crystal  space group  system  method  remark  result
OH/H-terminated Ge(100)-(2×1) (one of each per dimer, all OH on one side of the row)  -  etch step (*Ge)2(*GeH)Ge(OH) + HF(g) + H2O(g) → (*Ge)2GeF(OH) + *GeH2 + H2O(g) (HF breaking the Ge-Ge dimer bond, with H2O as the proton's relay), reacting Ge with initial Ge–O 1.80 Å and Ge–Ge 2.44, 2.45, 2.51 Å, 2.51 Å bond cleaved, 1.28 nm² supercell  HSE06-D3(BJ)//r2SCAN+rVV10 with a ωB97M-V cluster correction  r2SCAN+rVV10 missed its lab check on barriers; a higher saddle may lie on the way  intrinsic activation barrier (referenced to the adsorbed reactants) 2.20 eV; TS energy relative to isolated reactants 0.77 eV; reverse barrier from the adsorbed products 1.89 eV
Si-I  -  Pt-Al pair (Pt_Si–Al_Si), ground-state configuration in each charge state  hybrid DFT (HSE06)  -  change in defect formation energy at -1.5% volumetric strain under hydrostatic deformation, charge state 0 30 meV; change in defect formation energy at +1.5% volumetric strain under hydrostatic deformation, charge state 0 -30 meV; formation energy relative to the unstrained crystal at -2% biaxial strain in the (001) plane, most stable orientation, defect charge 0 -63 meV; formation energy relative to the unstrained crystal at +2% biaxial strain in the (001) plane, most stable orientation, defect charge 0 -146 meV; E_form(ε = -1%) − E_form(ε = 0), uniaxial σ ∥ [110], q = 0, lowest-energy orientation -27 meV; E_form(ε = +1%) − E_form(ε = 0), uniaxial σ ∥ [110], q = 0, lowest-energy orientation -85 meV
MnCl2(10-14)  -  reaction Mn* + 2 Cl* + N2H4(g) → Mn vacancy + MnCl2(N2H4)(g) at a top Mn atom (originally bonded to 5 Cl), 1.58 nm² cell  rev-vdW-DF2//r2SCAN+rVV10  not checked against measurements  overall ΔE per removed atom 1.26 eV
SiH3SiH2 on the Si-terminated (111) surface of CoSi2 precovered with 5.4 Co/nm²  -  surface cell area 1.12 nm²  optB88-vdW//rev-vdW-DF2  the same calculation in rev-vdW-DF2 missed its lab check on clean surfaces  formation energy relative to SiH4(g) and H2(g) -2.64 eV
amorphous SiO2 with 4.1 OH/nm²  -  reaction O-H* + O-Sb(NMe2)2* → (O)2Sb(NMe2)* + HNMe2 (later ligand exchange; following O-H* + Sb(NMe2)3 → O-Sb(NMe2)2* + HNMe2; the grafted Sb is bonded to one O of the surface), 1.45 nm² surface cell  r2SCAN+rVV10  one patch of a glass that a learned potential made  Bader partial charge of the reacting oxygen atom at the transition state -1.56 e; Bader partial charge of the reacting hydrogen atom at the transition state 0.58 e; Bader partial charge of the reacting antimony atom at the transition state 1.78 e; Bader partial charge of the reacting nitrogen atom at the transition state -1.22 e
amorphous In-Ga-Zn-O (In:Ga:Zn = 1:2:1)  -  O atom (bonded to 2 Ga and 1 Zn; to 3 Ga and 1 Zn without the defect; 3.19 Å from the defect) at an O vacancy holding two H (charge +2; as one H on metal and a hydroxyl; the missing O was bonded to 2 Ga and 1 Zn; nearest metals Ga at 1.6 Å, Zn at 2.7 Å, Ga at 2.8 Å, Ga at 2.8 Å and Ga at 3.1 Å)  LAK on r2SCAN geometries  such values missed their lab check; a learned potential made the glass  ¹⁷O C_Q 5.70 MHz
cubic Y2O3  Ia-3  N-Al pair (N_O–Al_Y), charge state +3, at the Y site coordinated by 6 O at 2.25–2.33 Å  DFT (r2SCAN)  such values missed their lab check  initial-state O 1s core-level binding energy shift relative to the pristine crystal for an atom 2.0 Å from the defect center 2.97 eV; initial-state O 1s core-level binding energy shift relative to the pristine crystal for an atom 2.1 Å from the defect center 2.78 eV; initial-state O 1s core-level binding energy shift relative to the pristine crystal for an atom 2.3 Å from the defect center 1.29 eV; initial-state O 1s core-level binding energy shift relative to the pristine crystal for an atom 2.6 Å from the defect center 1.21 eV; initial-state O 1s core-level binding energy shift relative to the pristine crystal for an atom 3.0 Å from the defect center 1.28 eV; initial-state O 1s core-level binding energy shift relative to the pristine crystal for an atom 3.6 Å from the defect center 1.00 eV
CH3 adsorbed on Ni-terminated δ-Ni2Si(100) (axes b < a < c) precovered with 22.9 Ni per nm²  -  1.05 nm² cell  rev-vdW-DF2  -  shortest C-Ni distance (adsorbate C, surface Ni) 1.97 Å; shortest H-Ni distance (adsorbate H, surface Ni) 1.80 Å; longest C-H bond length in the adsorbate 1.14 Å
reaction Ni(CH3CH(CH3)NCHCHNC(CH3)CH3)(iPr-dad)* → Ni(iPr-dad)* + CH3CH(CH3)NCHCHNC(CH3)CH3* on Ni(111)  -  iPr-dad: 1,4-diisopropyl-1,4-diazabutadiene  harmonic transition-state theory on rev-vdW-DF2  this method missed its lab check on barriers; close to its periodic image, so may depend on the cell's size; the saddle has no imaginary mode on a rigid slab  log10 k_fwd (s⁻¹) at 200 °C 0.6; log10 k_fwd (s⁻¹) at 300 °C 2.8; log10 k_fwd (s⁻¹) at 400 °C 4.3
pristine Mo(110)  -  band of the in-plane vibration of H bonded to three Mo (mixed with the up-and-down vibration of H bonded to three Mo; 2 modes per cell) at the reacting site before the step SiH3* → SiH2* + H* (earlier: SiH4 dissociates at its bond to H), cell area 1.1 nm²  rev-vdW-DF2  such values missed their lab check in r2SCAN+rVV10  intensity-weighted band centre (harmonic) 743 cm-1
Mg/Si co-substituted wurtzite Al0.75Sc0.25N with cation-site fractions of 8.33% Mg and 8.33% Si  -  zero stress, one Al28Sc12Si4Mg4N48 SQS supercell, best unconstrained minimum-energy path found for switching 48 f.u.  r2SCAN+rVV10  -  transition-state volume per cation 22.59 Å³; axial ratio c/a at the transition state 1.496; calculated VBM–CBM gap (at the transition state) 2.88 eV
reaction H2* + I* → HI* + H* on Al-terminated D023-ZrAl3(110)  -  -  harmonic transition-state theory on optB88-vdW//rev-vdW-DF2  the same calculation in rev-vdW-DF2 missed its lab check on barriers  log10 of the forward rate coefficient in s⁻¹ per surface site at 200 °C, for unit coverages of the reactants -5.9; log10 of the forward rate coefficient in s⁻¹ per surface site at 300 °C, for unit coverages of the reactants -3.1; log10 of the forward rate coefficient in s⁻¹ per surface site at 400 °C, for unit coverages of the reactants -1.2; 300 °C reverse rate constant per site at unit coverages, log10(k/s⁻¹) 11.4